Computed values

[PBE+D3] beta-Si3N4 (space group P6_3/m, no. 176), P63 before optimization (remark: doubtful: it includes the strain energy of another functional's geometry): total energy with respect to the P31c structure = -3.68 meV atom⁻¹